{"compound": "the gas-phase oxidative addition IrCl3 + H2 → IrH2Cl3", "method": "r2SCAN-D4//ωB97X-D3(BJ)", "remark": "the same calculation in ωB97M-V missed its lab check on transition metals' reaction enthalpies; a species has a lower, rearranged form; strong spin-orbit coupling is left out", "reaction enthalpy ΔHr (298 K) [kJ mol⁻¹]": -55.1}
{"compound": "cubic wolfram", "space_group": "Im-3m", "system": "Ti diffusing by the vacancy mechanism, occupying the W lattice site, associated with a missing W atom", "method": "r²SCAN", "remark": "this method missed its lab check on differences between solutes", "intrinsic diffusion activation energy (equilibrium vacancies) [eV]": 5.62, "extrinsic diffusion activation energy (fixed vacancy concentration) [eV]": 2.01}
{"compound": "monoclinic hafnium(IV) oxide", "space_group": "P21/c", "system": "As incorporated on the Hf sublattice, net magnetization 0 μB (q = +1), 1 μB (q = 0)", "method": "HISS + one-dimensional multiphonon theory with HSE06 coupling", "remark": "one charge is never the lowest (negative U); the host also self-traps holes; such values missed their lab check badly, and real capture can be far faster", "hole trapping cross-section at 300 K, direct multiphonon mechanism, trap charge 0 before capture [cm²]": 2e-19}
{"compound": "the aqueous oxidation of the Si-Si bond of SiH2(OH)-SiH2CH3 (a cluster model of carbon-doped silicon) by peracetic acid", "system": "3 further explicit waters, etchant at 1 mol/L, multistep oxidation", "method": "ωB97M-V/SMD//B3LYP-D4", "remark": "this method missed its lab check", "ΔG‡ component at 25 °C from the electronic energy in vacuum [kJ mol⁻¹]": 34.4, "ΔΔG‡_solv (continuum model, 25 °C) [kJ mol⁻¹]": -12.8, "ZPE correction to the activation free energy at 25 °C [kJ mol⁻¹]": 3.5, "thermal enthalpy term in the activation free energy at 25 °C [kJ mol⁻¹]": 2.6, "activation entropy term −TΔS‡ at 25 °C [kJ mol⁻¹]": 46.6}
{"compound": "the reactant complex of the gas-phase oxidative addition Mo(CH2CHCH2)Cp(CO) + NH3 → MoH(CH2CHCH2)(NH2)Cp(CO)", "system": "singlet", "method": "ωB97M-V//ωB97X-D3(BJ)", "remark": "not checked against measurements", "ΔH_298 with respect to the isolated reactants [kJ mol⁻¹]": -113.2}
{"compound": "gaseous Ti(NEt2)", "system": "name: (diethylamido)titanium", "method": "B2GP-PLYP-D3(BJ)//ωB97X-D3(BJ)", "remark": "not checked against measurements; a ground state's spin is unsure; an electronic state is unsure", "adiabatic ionization energy (AIE) including structural rearrangement of the cation [eV]": 5.49, "EA_v [eV]": 0.42, "adiabatic electron affinity [eV]": 0.66}
{"compound": "a-InGaZnO4 with OH coverage of 6.9 nm⁻²", "system": "Zn atom (bonded to 2 O of the surface) of the adsorbed product of the step O-H* + O-ZnEt* → (O)2Zn* + C2H6 (earlier: ZnEt2 binds at O-H and loses Et as C2H6), surface coverage 0.86 nm⁻²", "method": "HSE06 ΔSCF on r2SCAN+rVV10 geometries", "remark": "its lab check passed, but had no case like this; one small patch, and a learned potential made the glass; the surface is metastable, as it has a lower form; its calibration, in a metal, may not carry over; the product may have lower forms", "BE(Zn 2p3/2) relative to E_vac of the surface prior to adsorption (single-line experimental calibration) [eV]": 1027.84}
{"compound": "hydroxylated monoclinic ZrO2(-111), with 4.5 bridging OH per nm²", "system": "bis(ethylcyclopentadienyl)ruthenium adsorbed on a full inhibitor layer of 3-hexyne (bound by hexyne + H* → C6H11*; 3.0 per nm²), 1.33 nm² cell, gas at 10 Pa", "method": "transition-state theory on rev-vdW-DF2//r2SCAN+rVV10", "remark": "not checked against measurements; with estimated vibrations", "log10(equilibrium coverage) of the molecularly adsorbed species at 250 °C, as a fraction of sites and with reactions neglected": -9.0}
{"compound": "monoclinic P21/c ZrO2 doped with 9.38% Ce on the cation sites", "system": "zero pressure, one Zr29Ce3O64 SQS", "method": "r2SCAN+rVV10", "beta angle of the monoclinic unit cell [°]": 98.9, "unit-cell volume per cation site [Å^3]": 35.78}
{"compound": "gaseous AsMe2(iPr)", "system": "name: isopropyldimethylarsine", "method": "r2SCAN-D4//ωB97X-D3(BJ)", "remark": "this method's mean absolute error is over its lab check's limit", "ionisation energy (vertical) [eV]": 8.26}
{"compound": "HfZrO4", "space_group": "Pc", "system": "Ti on Hf's site, polar orthorhombic phase, Hf and Zr in alternate (001) planes, charge -2, spin 1, about C1 symmetry, nucleus: Hf with 7 O at 2.06 to 2.23 Å, 3.46 Å from the atom with the most spin", "method": "PBEsol on HSE06 geometries", "remark": "hardly checked against measurements for such a metal; the isotropic part lacks core polarization", "¹⁷⁷Hf isotropic hyperfine parameter a_iso [MHz]": 5.66, "¹⁷⁷Hf anisotropic hyperfine parameter b (A∥ = a + 2b) [MHz]": -0.26}
{"compound": "an O vacancy with added 2 F near the interface of amorphous Al2O3 on amorphous InGaZnO4", "system": "5.1 Å into the amorphous Al2O3 from interface 2", "method": "HSE", "remark": "one site in one model; includes a wider rearrangement of the stack; a lower structure may be missing; not checked against measurements", "energy required to remove 2 F as free atoms, with EF at the VBM of amorphous InGaZnO4 [eV]": 2.81, "Eb relative to 2 free F atoms (positive if bound), EF at midgap of a-InGaZnO4 [eV]": 5.44, "energy required to remove 2 F as free atoms, with EF at the CBM of amorphous InGaZnO4 [eV]": 8.06}
{"compound": "acid dissociation [Cu(NH3)(H2O)2]⁺(aq) ⇌ [Cu(NH3)(OH)](aq) + H2O + H⁺(aq)", "method": "PBE0-D3(BJ)/SMD//B3LYP-D4 with no outer waters and a literature proton hydration energy", "remark": "the same calculation in ωB97M-V/SMD missed its lab check; the method's mean absolute error on like measurements is 4.1 log units", "pK_a at 25 °C": 8.1}
{"compound": "amorphous Ga2O3", "system": "Ga atom (neighbours O at 1.87, 1.87, 1.89 and 2.02 Å; nearest metal Ga at 2.77 Å; 1.95 Å from the defect) at an O vacancy holding one H (charge 0; as H on metal; the missing O was bonded to 4 Ga; nearest metals Ga at 1.6 Å, Ga at 2.0 Å, Ga at 2.2 Å, Ga at 2.2 Å and Ga at 3.3 Å)", "method": "LAK on r2SCAN geometries", "remark": "not checked against measurements; a learned potential made the glass; it may ionize in a larger cell; the isotropic part lacks core polarization; this form is never the stable one in HSE06", "isotropic average Tr(A)/3 of the ⁶⁹Ga hyperfine tensor [MHz]": 859, "⁶⁹Ga principal HFCC (smallest in magnitude) [MHz]": 821, "intermediate-magnitude principal component of the gallium-69 hyperfine interaction [MHz]": 822, "largest-magnitude principal value of the ⁶⁹Ga hyperfine tensor [MHz]": 933}
{"compound": "reaction HF* → F* + H* on Mo/N-terminated β-Mo2N(001)", "method": "RPBE//rev-vdW-DF2", "remark": "not checked against measurements", "energy change of the surface reaction, each species adsorbed on its own [eV]": -1.35}
{"compound": "nickel–osmium neutral-atom pair in isolation", "system": "lowest-lying state found, central collision (b = 0), energy in the centre-of-mass frame", "method": "scalar-relativistic PBE0", "remark": "not checked against measurements; lacks spin-orbit coupling, which matters here", "internuclear separation at closest approach for E = 1 eV [Å]": 1.735, "internuclear separation at closest approach for E = 3 eV [Å]": 1.655, "internuclear separation at closest approach for E = 10 eV [Å]": 1.498, "internuclear separation at closest approach for E = 30 eV [Å]": 1.298, "internuclear separation at closest approach for E = 100 eV [Å]": 1.066}
{"compound": "Re at the Σ11 (113)[1-10] symmetric tilt grain boundary in bcc Mo", "system": "Mo-site substitution, d = 2.0 Å from the GB plane, GB area per solute 0.99 nm²", "method": "r²SCAN", "remark": "this method missed its lab check", "segregation energy from substitutional solution in bulk molybdenum (negative when the solute is bound) [eV]": -0.19}
{"compound": "Cl substituting for Si at the Σ9 (221)[1-10] symmetric tilt grain boundary in fluorite CoSi2", "system": "GB solute coverage = 2.36 atoms nm⁻²", "method": "LAK + Landauer transport", "remark": "the same calculation in r2SCAN missed its lab check on pure metals' clean boundaries; may not be converged", "additional specific resistance due to the solute [fΩ m²]": -0.080, "resistance-area product [fΩ m²]": 1.98, "mean electron reflection probability [%]": 61.4, "area-normalized Landauer conductance [×10¹⁵ S/m²]": 0.3110}
{"compound": "hydroxylated wurtzite ZnO(0001), with 5.6 bridging OH per nm²", "system": "band of the bend of OH bonded to three Zn (the higher in wavenumber of 2 such; one mode per cell) at the reacting site after the step O-H* + MoO2Cl2 → O-MoO2Cl* + HCl, 1.1 nm² cell", "method": "rev-vdW-DF2", "remark": "not checked against measurements; the slab has an unscreened polarization field; the product may have lower forms", "integrated IR absorption intensity per cell, polarised along the surface normal [km/mol]": 0.1}
{"compound": "gaseous YCl2I", "system": "name: dichloroiodoyttrium", "method": "CCSD(T)//ωB97X-D3(BJ)", "remark": "not checked against measurements; probably a little low, as the bonds to iodine come out too short", "EA_v [eV]": 1.48, "anion VDE [eV]": 1.74}
{"compound": "gas-phase dissociative ionization e⁻ + SiH(OEt) → Si(OEt)⁺ + H + 2 e⁻", "method": "B2GP-PLYP-D3(BJ)//ωB97X-D3(BJ)", "remark": "not checked against measurements", "minimum energy thermochemically required for the reaction at 0 K [eV]": 9.11}
{"compound": "otherwise hydrogen-saturated 2×1 silicon (001) surface", "system": "band of the umbrella of SiH3 bonded to Ge (2 modes per cell) at the reacting site after the step Si2H6(g) → SiH3* + SiH3* (at neighbouring atoms of two dimers in one row (bare Ge and bare Ge)), 2.4 nm² surface cell", "method": "GGA-PBEsol", "remark": "not checked against measurements; the product may have lower forms", "integrated IR absorption intensity per cell, polarised along the surface normal [km/mol]": 190}
{"compound": "protonolysis reaction TiI4 + (CH3)3CNH2 → Ti((CH3)3CNH)I3 + HI in the gas phase", "method": "ωB97X-D3(BJ)", "r(Ti–I) of the reacting bond in the first reactant [Å]": 2.49, "Mayer bond index for the Ti-I bond that reacts in the first reactant": 1.33, "Hirshfeld partial charge on the Ti atom of the first reactant [e]": 0.17, "length of the reacting H–N bond in the second reactant [Å]": 1.02, "BO_Mayer(H–N) of the reacting bond in reactant 2": 0.99}
{"compound": "rutile osmium(IV) oxide", "system": "crystal structure from r2SCAN", "method": "r2SCAN + Boltzmann transport with a constant mean free path", "remark": "not checked against measurements", "transverse orbital magnetoresistance Δρ/ρ at Bλ = 100 T nm (averaged over three axes) [%]": 1.2, "transverse orbital magnetoresistance Δρ/ρ at Bλ = 1000 T nm (averaged over three axes) [%]": 32, "orbital LMR at B × MFP = 100 T nm (mean of three axes) [%]": 1.0, "orbital LMR at B × MFP = 1000 T nm (mean of three axes) [%]": 16}